Task: estimate the RPA@r²SCAN result for hexagonal CaH2 (started as P63/mmc).
Answer: E − E(Pnma) 73.68 meV atom⁻¹